DFT results

Compound  Symmetry  Functional  Remark  Result
YWB4  P6/mmm  PET-OMat-S (machine-learned potential)  -  VRH shear modulus G 187.2 GPa; Hill Young's modulus EH 445.6 GPa; elastic modulus C11 509.9 GPa; elastic modulus C12 69.08 GPa; elastic modulus C13 162.5 GPa; elastic modulus C33 354.2 GPa
CaGeF6  R-3  DFT (PBEsol)  -  VRH shear modulus G 16.42 GPa; Hill Young's modulus EH 32.23 GPa; elastic modulus C11 29.64 GPa; elastic modulus C12 -13.23 GPa; elastic modulus C13 9.70 GPa
Ti2PtAl3  Cmmm  EAM (force field)  doubtful: it relaxed to a cell whose proportions differ from the given one's by over 8%  VRH shear modulus G 29.88 GPa; Hill Young's modulus EH 82.11 GPa; isotropic Poisson ratio (VRH) 0.374; longitudinal acoustic velocity (polycrystalline average) 4.873 km/s; transverse wave speed cT in a polycrystalline solid 2.188 km/s; elastic-constant Debye temperature TD 288.7 K
Zr2Co2NiIr  C2/m  SevenNet-0 (machine-learned potential)  -  VRH shear modulus G 46.21 GPa; Hill Young's modulus EH 127.2 GPa; isotropic Poisson ratio (VRH) 0.376; longitudinal acoustic velocity (polycrystalline average) 4.722 km/s; transverse wave speed cT in a polycrystalline solid 2.102 km/s; elastic-constant Debye temperature TD 289.0 K
ZrTiMoPd  F-43m  PET-MAD-S 1.6 (machine-learned potential)  -  VRH shear modulus G 72.99 GPa; Hill Young's modulus EH 187.7 GPa; elastic modulus C11 247.7 GPa; elastic modulus C12 95.45 GPa; elastic modulus C44 70.98 GPa; isotropic Poisson ratio (VRH) 0.286
Ti2Os3P2  R3m  PET-OMat-S (machine-learned potential)  -  VRH shear modulus G 66.54 GPa; Hill Young's modulus EH 180.8 GPa; elastic modulus C11 327.5 GPa; elastic modulus C12 165.0 GPa; elastic modulus C13 168.8 GPa; elastic modulus C33 266.5 GPa
InB4N5  Imm2  PET-OMat-S (machine-learned potential)  -  VRH shear modulus G 207.3 GPa; Hill Young's modulus EH 502.3 GPa; isotropic Poisson ratio (VRH) 0.211; longitudinal acoustic velocity (polycrystalline average) 10.56 km/s; transverse wave speed cT in a polycrystalline solid 6.388 km/s; elastic-constant Debye temperature TD 1076 K
Rb2CsTeH  P4/mmm  PET-OMat-S (machine-learned potential)  -  VRH shear modulus G 8.80 GPa; Hill Young's modulus EH 21.24 GPa; elastic modulus C11 25.87 GPa; elastic modulus C12 7.76 GPa; elastic modulus C13 2.62 GPa; elastic modulus C33 30.66 GPa
TaSnSi2CGe3  Cm  PET-MAD-S 1.6 (machine-learned potential)  -  VRH shear modulus G 31.73 GPa; Hill Young's modulus EH 83.85 GPa; isotropic Poisson ratio (VRH) 0.321; longitudinal acoustic velocity (polycrystalline average) 4.549 km/s; transverse wave speed cT in a polycrystalline solid 2.334 km/s; elastic-constant Debye temperature TD 282.7 K
TaTi2Al4  I4/mmm  PET-MAD-S 1.6 (machine-learned potential)  -  VRH shear modulus G 77.08 GPa; Hill Young's modulus EH 190.2 GPa; elastic modulus C11 221.4 GPa; elastic modulus C12 96.18 GPa; elastic modulus C13 71.51 GPa; elastic modulus C33 168.1 GPa
WNbAl10  P312  PET-OMat-S (machine-learned potential)  -  VRH shear modulus G 91.02 GPa; Hill Young's modulus EH 214.0 GPa; elastic modulus C11 212.1 GPa; elastic modulus C12 46.02 GPa; elastic modulus C13 60.81 GPa; elastic modulus C33 233.0 GPa
GeBiTe3  P-31m  DFT-LDA  -  VRH shear modulus G 15.21 GPa; Hill Young's modulus EH 38.75 GPa; elastic modulus C11 65.72 GPa; elastic modulus C12 22.20 GPa; elastic modulus C13 17.57 GPa; elastic modulus C33 30.57 GPa
NbIrSn  F-43m  r2SCAN meta-GGA  -  VRH shear modulus G 78.44 GPa; Hill Young's modulus EH 206.7 GPa; elastic modulus C11 285.3 GPa; elastic modulus C12 140.1 GPa; elastic modulus C44 82.57 GPa
Ca2Pd  I4/mcm  PET-OMat-S (machine-learned potential)  -  VRH shear modulus G 18.68 GPa; Hill Young's modulus EH 47.78 GPa; elastic modulus C11 67.76 GPa; elastic modulus C12 26.29 GPa; elastic modulus C13 20.46 GPa; elastic modulus C33 56.63 GPa
RbRhF6  R-3m  PET-OMat-S (machine-learned potential)  -  VRH shear modulus G 5.45 GPa; Hill Young's modulus EH 14.59 GPa; elastic modulus C11 26.12 GPa; elastic modulus C12 14.04 GPa; elastic modulus C13 6.68 GPa; elastic modulus C33 29.10 GPa
VCo3Te4  P-43m  DFT-LDA  -  VRH shear modulus G 19.97 GPa; Hill Young's modulus EH 53.78 GPa; elastic modulus C11 79.55 GPa; elastic modulus C12 47.71 GPa; elastic modulus C44 23.24 GPa; isotropic Poisson ratio (VRH) 0.346
CaSrGe  F-43m  PET-OMat-S (machine-learned potential)  -  VRH shear modulus G 18.76 GPa; Hill Young's modulus EH 46.88 GPa; elastic modulus C11 70.43 GPa; elastic modulus C12 11.65 GPa; elastic modulus C44 13.77 GPa; isotropic Poisson ratio (VRH) 0.250
BePb3S4  C2/m  PET-OMat-S (machine-learned potential)  -  VRH shear modulus G 14.53 GPa; Hill Young's modulus EH 36.16 GPa; isotropic Poisson ratio (VRH) 0.244; longitudinal acoustic velocity (polycrystalline average) 2.722 km/s; transverse wave speed cT in a polycrystalline solid 1.583 km/s; elastic-constant Debye temperature TD 174.0 K
RbPSe3  Immm  r2SCAN meta-GGA  -  VRH shear modulus G 5.02 GPa; Hill Young's modulus EH 13.03 GPa; isotropic Poisson ratio (VRH) 0.298; longitudinal acoustic velocity (polycrystalline average) 2.175 km/s; transverse wave speed cT in a polycrystalline solid 1.165 km/s
Cs4TlCl5  I4  DFT (PBEsol)  -  VRH shear modulus G 6.48 GPa; Hill Young's modulus EH 16.95 GPa; elastic modulus C11 31.26 GPa; elastic modulus C12 9.22 GPa; elastic modulus C13 5.40 GPa
MgZnSn2P3Sb  P1  SevenNet-0 (machine-learned potential)  -  VRH shear modulus G 17.59 GPa; Hill Young's modulus EH 47.46 GPa; highest Γ-point phonon frequency of the simulation cell 328.7 cm-1; alloy formation enthalpy from the C2 parent compounds Zn2Sn2P3Sb and Mg2Sn2P3Sb 2.595 meV per atom; isotropic Poisson ratio (VRH) 0.349; longitudinal acoustic velocity (polycrystalline average) 4.215 km/s
Sr4PBiO  I4mm  DFT (PBEsol)  -  VRH shear modulus G 28.48 GPa; Hill Young's modulus EH 70.35 GPa; elastic modulus C11 87.63 GPa; elastic modulus C12 27.85 GPa; elastic modulus C13 22.70 GPa
Cs2SrZnBr6  Fm-3m  MACE-MPA-0 (machine-learned potential)  -  VRH shear modulus G 9.00 GPa; Hill Young's modulus EH 23.67 GPa; elastic modulus C11 33.28 GPa; elastic modulus C12 15.49 GPa; elastic modulus C44 9.06 GPa; isotropic Poisson ratio (VRH) 0.316
HfPtAuCu  I-4m2  PET-MAD-S 1.6 (machine-learned potential)  -  VRH shear modulus G 45.66 GPa; Hill Young's modulus EH 125.9 GPa; elastic modulus C11 196.5 GPa; elastic modulus C12 159.2 GPa; elastic modulus C13 141.1 GPa; elastic modulus C33 292.2 GPa